Calculated properties

1. TiMo₃Co₈ (#156): PET-OMat-S (machine-learned potential) formation energy from the elements -0.05 eV atom⁻¹